Computed values

- tetragonal HfRuPtAl (I-4m2, no. 119): r²SCAN ħω_p 4.94 eV, root mean square (RMS) electron velocity on the Fermi surface 8.53 ×10⁵ m/s, product of electrical resistivity ρ and carrier mean free path λ 17.2 ×10⁻¹⁶ Ω m², smallest principal plasma frequency 1.00 eV, ħω_p (max) 8.45 eV, electrical resistivity times electron mean free path (ρ·λ) for transport along the best axis 5.91 ×10⁻¹⁶ Ω m²
- LaInGa (P3m1): r²SCAN reflectance at 450 nm 47 %, reflectance at 550 nm 46 %, reflectance at 633 nm 45 %, reflectance at 650 nm 45 %
- tetragonal Mg4HfPd5 (P4/mmm, no. 123): r²SCAN reflectance at 450 nm 47 %, reflectance at 550 nm 59 %, reflectance at 633 nm 66 %, reflectance at 650 nm 67 %
- HfRh2Pt (P4/mmm): r²SCAN avg. Bader charge (Hf) 1.85 e, avg. Bader charge (Rh) -0.47 e, avg. Bader charge (Pt) -0.91 e